Computed values

Compound  Symmetry  Method  Mean distance between the sodium site and the 3 closest atoms [Å]
Na2TaNbO6  Cm, monoclinic  PBE  2.625